InAl7N8 [Cm], Se on N's site, an ordered alloy, on the 2a site with 4 Al neighbours at a mean 1.94 Å; r2SCAN; QTAIM charge of the Se atom with the defect in the +1 charge state -1.66 e